{"formula": "ZrCd7Sb16", "sg": "C2", "case": "(010) surface", "xc": "r2SCAN", "surface energy per unit area [J/m²]": 0.35}